First-principles data

r²SCAN run on Zr₅Sb₄ (space group P6₃/mcm), bismuth-for-antimony substitution (Bi_Sb) (8-fold site), 1 of 16 replaced finished: substitution energy = 1.0 eV
r²SCAN run on WCaO₄ (space group I4₁/a), scandium-for-calcium substitution (Sc_Ca), 1 of 8 replaced finished: substitution energy = 1.2 eV
HSE06 run on Ni₂PO₅ (space group Fddd), neutral vacant nickel site (Va_Ni), 32-site supercell, all Δμ = 0 relative to the elemental phases (remark: doubtful: it includes the strain energy of another functional's geometry) finished: defect formation energy = 6.3 eV
r2SCAN+D3(BJ)-ATM run on Ti₈C₃N₂ (110) surface (space group C2/m), 5.1 Å thick finished: surface energy = 2.8 J/m²